With PBEsol, we obtain for WV6Si (Pm-3) a Poisson's ratio (Voigt–Reuss–Hill average) of 0.321, a vL (polycrystal) of 6.356 km/s, a polycrystalline transverse sound velocity of 3.261 km/s and a Debye temperature from elastic constants of 460.0 K.